DFT results

Co₂Pt intermetallic [I4/mmm] | BEEF-vdW (remark: doubtful: it includes the strain energy of another functional's geometry) | formation energy: 0.0 eV per atom
rock-salt SrS [Fm-3m], (001) surface, 14.9 Å film | AM05 | ionization potential: 4.2 eV